We ran r2SCAN on trigonal CrBa$_3$Sb$_2$O$_9$ (P$\bar{3}$m1) and found that its Curie temperature is 172 K, its mean field temperature is 238 K, its Curie Weiss temperature is 238 K and its magnon bandwidth is 51 meV.
When monoclinic AlCuLa (C2/m) is calculated with r2SCAN, the electrons per atom (filled shells, La 5d) is 2.3, the band centre from the Fermi level (filled shells, La 5d) is -2.07 eV, the electrons per atom (filled shells, La 4f) is 0.2, the band centre from the Fermi level (filled shells, La 4f) is -1.52 eV, the electrons per atom (filled shells, Cu 3d) is 9.7 and the band centre from the Fermi level (filled shells, Cu 3d) is -3.58 eV.
When ZrNbIr6 (P4/mmm) is calculated with r2SCAN (remark: metallic, and in good metals electrons carry most of the heat), the bulk over shear modulus is 1.60, the longitudinal sound speed is 5.59 km/s, the transverse sound speed is 3.26 km/s, the mean sound speed is 3.62 km/s, the Debye temperature is 436 K and the minimum lattice thermal conductivity is 1.1 W/(m K).
We ran HSE06 on LiCmMo2O8 (I-4) and found that its theoretical band gap is 4.52 eV.
When tetragonal VCs$_2$Cl$_5$F (I4mm) is calculated with r2SCAN+U+rVV10, the net magnetic moment is 0.00 μB per atom.
When tetragonal AlCu$_2$SrSe$_4$ (I$\bar{4}$2m) is calculated with r2SCAN, the interband ε2 (3 eV) is 4.6 and the interband ε2 (5 eV) is 6.8.
When KTl(SH)2 (I4/m) is calculated with r2SCAN, the energy above hull is 10 meV/atom, the cohesive energy is 2.85 eV/atom, the density is 4.05 g/cm³ and the formation energy with spin-orbit coupling is -0.577 eV/atom.
When tetragonal AlLiPo$_2$ (I$\bar{4}$2d) is calculated with r2SCAN+rVV10, the mean Bader basin volume (Li) is 4.2 Å³, the mean Bader basin volume (Al) is 10.6 Å³ and the mean Bader basin volume (Po) is 57.7 Å³.